Calculated properties

r²SCAN predicts that Pt₆Ge₃Si (Amm2, no. 38) has an atomic volume of 15.9 Å3/atom.

GGA-PBEsol gives Ca₃Mn₂CoRu₃P₆ (F222, no. 22) an atomic volume of 15.0 Å3/atom.

GGA-PBEsol predicts that GaBAl₆N₄As₄ (P1, no. 1) has an atomic volume of 14.8 Å3/atom.

PET-MAD-S 1.6 (machine-learned potential) predicts that Au₃Ag₂In₃ (P6₃/mcm, no. 193) has an atomic volume of 21.0 Å3/atom.